At the PBEsol level, the band of the O-H stretch of OH bonded to two Hf (4 modes per cell) at the reacting site before the step O-H* + HfCl4 → O-HfCl3* + HCl on hydroxylated m-HfO2(001) with 7.6 bridging OH/nm² (lateral cell size 1.1 nm²) shows an average length of the stretching bonds of 0.971 Å. At the r2SCAN level, an interstitial H2O (molecular or as 2 OH) in a-In-Ga-Zn-O with In:Ga:Zn = 3:1:1 (at a site beside a void where it rests at charge 0 as two hydroxyls, with O bonded to In at 2.15 Å, In at 2.19 Å, In at 2.23 Å, and O bonded to Ga at 2.14 Å, In at 2.25 Å, In at 2.32 Å) (remark: a learned potential made the glass; not checked against measurements, and a related check on crystals missed; one site in one model) shows an energy change on splitting the molecule into two hydroxyl groups of -0.77 eV.